Calculated properties

With r²SCAN, we obtain for Ti4WC4 [I4/m, #87] a volume of 11.2 Å³/atom.
With r2SCAN+U, we obtain for the (0001) surface plane of NiAl2TiO6 [R3, #146] (remark: may be polar) a surface energy of 1.68 J/m2.
With r²SCAN, we obtain for Ta8Ni23 [P4/mmm, #123] (spin-paired calculation) a density of 12.22 g/cm³, a cohesive energy of 5.80 eV/atom and a states at Fermi level of 0.379 per eV per atom.
Calculations on Ba2NiPtO6 [P21/m, #11] (face: (1 1 1)) with r²SCAN yield a surface energy of the lowest termination of (111) of 1.21 J/m².
Calculations on Zn9S8 [Imm2] with r²SCAN yield a formation energy of -0.81 eV/atom.
Calculations on the (010) surface plane of CsCuHfSe3 [Cmcm, #63] (slab: large) with the study of adsorption in HSE06+D4 (starting from r2SCAN+rVV10's structures) yield an adsorption energy of CO by HSE06+D4 of -0.24 eV.
With r²SCAN, we obtain for Pt4Cu3 [P63/mmc, #194] a volume of 13.9 Å³/atom.
Calculations on V12Re3Ru [Pm-3m, #221] with r²SCAN yield a magnetic moment of 0.00 μB/atom.
With r²SCAN, we obtain for Y8ThC2N4F6 [C2/m] a shear modulus of 80 GPa and a Young's modulus of 199 GPa.
Calculations on O1-CoO2 [P-3m1] with r2SCAN+U yield a magnetic moment of 0.00 μB/atom.
With the study of doping limits (r2SCAN+rVV10, against HSE06's band edges), we obtain for yavapaiite-type BaTi(PO4)2 a p-type doping limit above the valence-band top of 0.77 eV.
Calculations on Co11Ir2 [R-3m, #166] with r²SCAN yield a largest atomic moment of 2.02 μB, a magnetisation of 0.00 T, a size of the spin polarisation at Fermi level of 0.00 % and a lead of parallel spins over the best other order of -5 meV per magnetic atom.
With r²SCAN, we obtain for the (001) surface of TaSiSb [P4/nmm] (remark: on (001), next to Sb and Ta) a barrier to splitting gaseous H2 in r2SCAN of 1.07 eV, a transition-state energy for splitting H2 in r2SCAN of 1.07 eV and an energy of H2's fragments side by side in r2SCAN of 0.64 eV.
With r2SCAN, against HSE06's band edges, we obtain for an interstitial K atom in MoPo2O7 [P21/c, #14] a defect's donor level, below the conduction-band bottom of 0.88 eV and a defect's deepest level, from the nearer band edge of 0.88 eV.
Calculations on boric oxide-II with GW (G₀W₀@r2SCAN) yield a theoretical band gap of 12.09 eV. Experiment gives B2O3 (amorphous) an optical gap of 7.2 eV (UV absorption edge).
Calculations on Sm3Cu3Sb4 [I-43d, #220] with r2SCAN+rVV10 yield a bulk modulus of 85 GPa.
Calculations on ZnB12N2 [R-3m, #166] with r²SCAN yield a theoretical least direct gap of 2.41 eV.
Calculations on CsSc4GeN3 [Cmcm] with r²SCAN yield a volume of 18.3 Å³/atom.
Calculations on Ge9O16 [P1, #1] with r²SCAN yield a magnetic moment of 0.00 μB/atom.
With r2SCAN+rVV10, we obtain for the (0001) surface of AgRh2O4 [R-3m] a work function of 7.03 eV.
With r2SCAN+rVV10, we obtain for Rb3Mg3CH3Cl8 [Pmm2] a magnetic moment of 0.00 μB/atom.
With r²SCAN, we obtain for Cu2MgGeTe4 [I-4, #82] a formation energy of -0.33 eV/atom.
With r²SCAN, we obtain for the (10-10) surface plane of Al35VN36 [P3m1, #156] (remark: may be polar) a surface energy of 2.40 J/m2.
Calculations on Zr2Tc2C3 [C2/m, #12] with PBE0 yield a theoretical band gap of 0.00 eV.